Calculated properties

| Formula | Symmetry | Functional | Result |
|---|---|---|---|
| Sn4Zn3AgCa2 | P-4m2 | r²SCAN | optical dielectric constant (real part, 633 nm) 3.8; imaginary permittivity ε″ at 633 nm 23 |
| RuNbAs | Pnma | r²SCAN | absorption cross section per particle volume (C_abs/V) for a small sphere immersed in water, 400 to 700 nm 10 μm²/μm³; absorption cross section per particle volume (C_abs/V) for a small sphere immersed in water, 700 to 1350 nm 3.1 μm²/μm³ |